wurtzite AlN (P63mc), aluminum-site tungsten, 1×10²⁰ defects per cm³ in the +2 charge state, 1 unpaired spin each, without phonon-carrier scattering, isotropic average by HSE06 (partly with r²SCAN force constants) + T-matrix and Boltzmann transport (remark: the same calculation in r2SCAN missed its lab check on dopants that give free carriers; leaves out scattering by the defect's spin or reorientation; from a small supercell, whose images affect the defect strongly; the force constants are rough) => LTC at 300 K with the defect modelled solely by its mass difference ΔM 121 W m⁻¹ K⁻¹
α-Al2O3, complex formed by oxygen-site nitrogen and the copper interstitial, charge -1, spin 1/2, about C1 symmetry, nucleus: O with 4 Al at 1.85 to 2.08 Å, 2.08 Å from the atom with the most spin by HSE06 (remark: this charge is never the stable one; the sign means little, as η is near 1) => eQV_zz/h at the ¹⁷O nucleus 2.63 MHz, EFG asymmetry parameter η 0.99
HF-mediated Al–As bond scission in the AlAs model cluster Al(OH)2(H2O)-AsH2 in water, pathway with the entering group first bound to the metal, at 1 M etchant with 3 more explicit waters by ωB97M-V/C-PCM//B3LYP-D4 (remark: this method missed its lab check; the change with temperature is unreliable; the metal has fewer neighbors than in many solids, so may react far more easily than its film; the metal may hold too few waters; ωB97M-V's barriers on metals are below measured ones) => log10 of the Eyring rate constant per bond (s⁻¹) at 80 °C and 1 M etchant 4.2
CuAu-I ordered In0.5Ga0.5As (P-4m2), gallium-site palladium, total magnetization (μB): 0 for q = +1, 1 for q = 0 by HISS (remark: this method missed its lab check) => (+/0) donor level above the valence band 0.04 eV, (+/0) donor level below the conduction band 0.91 eV
elementary step MoN(CO)2* → Mo(CO)2* + N* over Mo/N-terminated β-Mo2N(001) by harmonic transition-state theory on r²SCAN+rVV10//rev-vdW-DF2 (remark: the same calculation in rev-vdW-DF2 missed its lab check on barriers; the surface itself rearranges) => log10 of the reverse rate constant in s⁻¹ at 300 °C, per site at unit coverages 2.9
the aqueous equilibrium [Mn(C6H5N3)(H2O)5]²⁺ ⇌ [Mn(C6H4N3)(H2O)5]⁺ + H⁺, ligand, in any protonation state: benzotriazole by PBE0-D3(BJ)/SMD//B3LYP-D4 with no outer waters and a literature proton hydration energy (remark: the same calculation in ωB97M-V/SMD missed its lab check; the method's mean absolute error on like measurements is 4.1 log units; a structure keeps a stray imaginary mode) => acid dissociation exponent at 25 °C 6.7
α-GeSe, manganese interstitial by HSE06 (remark: this charge state isn't settled) => r_min(Mn–Se), charge state q = +2 2.50 Å, r_min(Mn–Se), charge state q = 0 2.47 Å, r_min(Mn–Se), charge state q = -1 2.47 Å
hydroxylated m-HfO2(-111) with terminal and bridging OH coverages of 2.3 and 2.3 nm⁻², Hf atom (in C16H41HfN4; bonded to 4 N, and to O of the surface) of reacted Hf(NEt2)4 (turned into C16H41HfN4 (with H from the slab, on O)), coverage 0.57 × 10¹⁴ cm⁻² by HSE06 ΔSCF on r²SCAN+rVV10 geometries (remark: its lab check passed, but had no case like this; other products may be lower; less sure for a transition metal in a compound) => hafnium 4f7/2 core-electron binding energy shift (ΔCEBE) from the same level in the substrate -1.23 eV
the gas-phase ligand exchange Ga(C2H5)3 + GeH4 → GaH(C2H5)2 + GeH3CH2CH3 by ωB97X-D3(BJ) => molar activation entropy from infinitely separated reactants along the singlet reaction path at 1 bar and 298 K -172.6 J/(mol K), zero-point vibrational energy contribution to the enthalpy of activation from separated reactants along the singlet path 11.5 kJ/mol
amorphous indium gallium zinc oxide with an atomic ratio of In:Ga:Zn = 4:2:3, O atom (bonded to 1 In and 2 Zn; to 2 In and 2 Zn without the defect; 2.71 Å from the defect) at an O vacancy with one H 3.5 Å away (charge -1; as H on metal; the missing O was bonded to 3 In and 1 Zn; the metals nearest to the vacant site are In at 1.9 Å, In at 2.2 Å, In at 2.2 Å, In at 2.4 Å and Zn at 2.9 Å) by HSE06 on r²SCAN geometries (remark: such values missed their lab check; a learned potential made the glass; it may ionize in a larger cell; metals trap two of the electrons, and in HSE06 such forms are almost never as stable as charge +1) => electric quadrupole coupling constant C_Q of the O-17 nucleus 4.01 MHz
zinc-blende GaP, complex formed by phosphorus-site oxygen and gallium-site silicon, charge 0, Cs symmetry, atom: the defect's Si, with 1 O and 3 P as neighbours by r²SCAN => highest single-atom vibrational wavenumber with all other atoms frozen 572 cm⁻¹, middle principal Einstein frequency of the atom with the rest of the lattice held fixed 402 cm⁻¹, lowest vibrational wavenumber from the single-atom partial Hessian (all other atoms frozen) 343 cm⁻¹
cubic GaAs, arsenic-site oxygen, total magnetization (μB): 1 for q = 0, 0 for q = -1 by HSE06 (remark: one charge is never the lowest (negative U)) => (0/-) acceptor level above the valence band 0.90 eV, (0/-) acceptor level below the conduction band 0.45 eV [experiment: GaAs (F-43m): defect level below the conduction band 825 meV (for O, deep acceptor, O on As site (EL-0))]
CoCl2(10-14) with a single CoCl2 unit added, reaction Co* + Cl* + HI(g) → CoI* + HCl(g) at the added Co atom (originally bonded to 4 Cl), surface area of 1.49 nm² per cell by HSE06-D3(BJ)//r²SCAN+rVV10 (remark: not checked against measurements) => reaction energy of the ligand's uptake -0.18 eV
C(100)-(2×1):F diamond, singly F-terminated dimer atoms, etch step F(g) → F (on the site's own C), with the surface's C-C parted (the first reaction of F• near the C-C back bond of (*C)2(*CF)CF), surface area of 1.01 nm² per cell by RPBE//r²SCAN+rVV10 (remark: r2SCAN+rVV10 missed its lab check on barriers; another bond may react more easily; semilocal DFT tends to lower or remove radicals' barriers) => ΔE‡ relative to the adsorbed state 2.93 eV, E_TS − E_separated reactants 2.92 eV, activation energy of the reverse reaction 0.75 eV
decomposition of surface-bound MoOCl4 to surface-bound MoCl4 and O on Mo(321) with 10.8 coadsorbed NH per nm², in-plane cell area 1.11 nm² by optB88-vdW//rev-vdW-DF2 (remark: the same calculation in rev-vdW-DF2 missed its lab check on clean surfaces' barriers; the layer rearranges into a higher form than its reference, and a lower one may exist; only an estimate, as no saddle converged) => TS energy vs. gas-phase reactant -3.22 eV
molybdenum nitride (MoN) (Pnma), V_Mo–Br complex, V_Mo-trapped Br, 5 Mo/6 N coordination, host N relaxed away from lattice sites, V_Mo formation counted, Br delivered by HBr with H2 evolved, pure Mo reference by r²SCAN (remark: not checked against measurements; the defect's cell may have distorted, which slightly raises its energy; the small cell strains the trapped impurity, raising its energy) => solution energy without ZPE correction 7.00 eV, E_sol (with ZPE) 7.02 eV